Computed values

* SnGeSTe (R3m): LAK (remark: doubtful: it includes the strain energy of another functional's geometry) E_form -0.12 eV/atom
* Ga₄PAs₃ (P4̄m2): PBE+D3(BJ) E_form -0.34 eV/atom
* Al₄AsP₃ (P4̄3m): PBE+D3(BJ) E_form -0.58 eV/atom
* Ga₁₂P₆BiSb₄As (Cm): DFT (PBEsol) E_form -0.18 eV/atom
* PdNi₃Al₄ intermetallic (P4/mmm): DFT (PBEsol) E_form -0.73 eV/atom
* tantalum vanadium nitride TaVN₂ (P4/mmm): DFT (PBEsol) E_form -1.14 eV/atom
* HfNbCN (P6̄m2): PET-MAD-S 1.6 (machine-learned potential) E_form -1.08 eV/atom
* Hf₃Se₄Te₂ (P3m1): rVV10 E_form -1.10 eV/atom
* CuSn₄ intermetallic (Ccce): r2SCAN+D3(BJ) E_form 0.11 eV/atom
* fluorite-type SnO₂ (Fm3̄m): optB88-vdW (remark: doubtful: it includes the strain energy of another functional's geometry) E_form -1.70 eV/atom; vs observed: SnO2 (rutile, P42/mnm): formation enthalpy -138.8 kcal/mol
* bismuth aluminum oxide BiAlO₃ (R32): MACE-MPA-0 (machine-learned potential) E_form -2.03 eV/atom
* tantalum niobium carbide TaNbC₂ (P4/mmm): DFT (PBEsol) E_form -0.66 eV/atom
* CsMn₂P₆O₁₈ (P1̄): PBE+U E_form -2.60 eV/atom
* Fe2Co3Pt3 (R-3m): SevenNet-0 (machine-learned potential) E_form -0.10 eV/atom
* LiCaPb (P-6m2): AM05 E_form -0.45 eV/atom
* tantalum niobium nitride Ta₂NbN₃ (P6₃/mmc): PET-OMat-S (machine-learned potential) E_form -0.96 eV/atom
* iron selenide FeSe₂ (P6₃/mmc): revTPSS (remark: doubtful: it includes the strain energy of another functional's geometry) E_form -0.21 eV/atom; vs observed: FeSe2 (phase not stated): formation enthalpy -108.7 kJ/mol (298.15 K, derived from measured decomposition enthalpy at 857 K, decomposition calorimetry)
* Mo₂Se₃Te (Pmn2₁): r2SCAN+rVV10 (remark: doubtful: it includes the strain energy of another functional's geometry) E_form -0.62 eV/atom
* zinc-blende SiGe (F-43m): DFT (PBE) E_form 0.02 eV/atom
* TaOSe (Cmmm): MACE-MPA-0 (machine-learned potential) E_form -1.57 eV/atom
* indium gallium antimonide In₃GaSb₄ (R3m): r2SCAN meta-GGA E_form -0.22 eV/atom
* Sr2BiNbO6 (P4/mmm): DFT (PBEsol) E_form -2.36 eV/atom
* Na₆CTe (P6̄m2): DFT-LDA (remark: doubtful: it includes the strain energy of another functional's geometry) E_form 0.26 eV/atom
* cubic PbZrO₃: r2SCAN meta-GGA E_form -2.73 eV/atom
* LiNbSe3 (P4mm): DFT (PBEsol) E_form -0.61 eV/atom
* SnCuO2 (P4/nmm): r2SCAN+D3(BJ) (remark: doubtful: it includes the strain energy of another functional's geometry) E_form -1.00 eV/atom
* tantalum molybdenum telluride TaMoTe₄, ultrathin sheet: DFT (PBE) E_form -0.31 eV/atom
* MnI2, sheet: DFT (PBE) (remark: not the ground state) E_form -0.74 eV/atom
* lead zirconium titanium oxide Pb₂ZrTiO₆ (Pmm2): vdW-DF-cx (remark: doubtful: it includes the strain energy of another functional's geometry) E_form -2.70 eV/atom
* TaTi₃Si₂Ge₂ (Pmmm): AM05 (remark: doubtful: it includes the strain energy of another functional's geometry) E_form -0.48 eV/atom
* Mn8Co13Ga2C6 (Fm-3m): DFT (PBE) E_form 0.05 eV/atom
* Sc4CN3 (Pm-3m): DFT (PBEsol) E_form -1.61 eV/atom